Simulation summary

[r2SCAN meta-GGA] rock-salt TiN (Fm3̄m, #225): formation energy = -1.94 eV/atom [measured: formation enthalpy = -80 kcal/mol (298 K)]